Calculated properties

Crystal; Symmetry; Case; Functional; Remark; Result
triclinic Lu3Sb3TeO12; No. 1; -; HSE06+D3; -; energy relative to the composition-weighted average of Sb6TeO12 and Lu6TeO12 in their R-3 forms 44.66 meV atom⁻¹
trigonal La3Pt9ZnB2; No. 164; chlorine substitutional on boron, sublattice concentration 1/4; r2SCAN+SOC; doubtful: it includes the strain energy of another functional's geometry; substitution energy 0.82 eV